Simulation summary

Crystal  System  Method  Remark  Result
H in place of one Ni atom 3.8 Å below the Ni-terminated δ-Ni2Si(100) surface  axes b < a < c, H sits at the side of the vacancy, whose formation is included  r2SCAN+rVV10 on rescaled rev-vdW-DF2 geometries  the same calculation in rev-vdW-DF2 missed its lab check on pure metals; the clean slab may be magnetic  E$_{sub}$(H_Ni), references ½ H$_2$ gas and FM solid Ni 1.77 eV
W substituted for one Ta atom 0.9 Å beneath the N-terminated (10$\bar{1}$1) surface of ε-TaN  -  RPBE on rescaled rev-vdW-DF2 geometries  the same calculation in rev-vdW-DF2 missed its lab check on pure metals  formation energy of substitutional W on the Ta site (referenced to the elemental solids) 1.44 eV; energy of segregation from the corresponding site 3.3 Å deep to this site (negative if favorable) 0.02 eV
rhenium in place of an tantalum atom in amorphous Ta$_{40}$W$_{35}$Si$_{25}$  mean over sites  DFT-r2SCAN  not checked against measurements; a learned potential made the glass; only 2 sites gave a value  formation energy of the substitutional atom, bulk Re and Ta references 0.37 eV
sodium in place of an titanium atom in amorphous TiB$_2$  mean over sites  DFT-r2SCAN  not checked against measurements; a learned potential made the glass  formation energy of the substitutional atom, bulk Na and Ti references 3.56 eV
yttrium in place of an tantalum atom in amorphous Ta$_4$N  mean over sites  RPBE on r2SCAN geometries  not checked against measurements; a learned potential made the glass  formation energy of the substitutional atom, bulk Y and Ta references 1.22 eV
NbSi$_2$(10$\bar{1}$2) slab with one Rh atom substituted at the Nb site 1.2 Å below its Si-terminated surface  -  BEEF-vdW on rescaled rev-vdW-DF2 geometries  the same calculation in rev-vdW-DF2 missed its lab check on pure metals  formation energy of substitutional Rh on the Nb site (referenced to the elemental solids) -0.09 eV; energy of segregation from the corresponding site 4.1 Å deep to this site (negative if favorable) -0.95 eV
TiSi(210) slab with one Mo atom substituted at the Si site 5.0 Å below its Si/Ti-terminated surface  axes b < c < a  rev-vdW-DF2  this method missed its lab check on pure metals  formation energy of substitutional Mo on the Si site (referenced to the elemental solids) 2.78 eV
single H_Ir defect on a site 4.6 Å under the stepped (211) surface of Ir  H sits at the side of the vacancy, whose formation is included  RPBE on rescaled rev-vdW-DF2 geometries  the same calculation in rev-vdW-DF2 missed its lab check on pure metals  substitution energy of H for Ir, H from gaseous ½ H$_2$, Ir returned to solid Ir 1.91 eV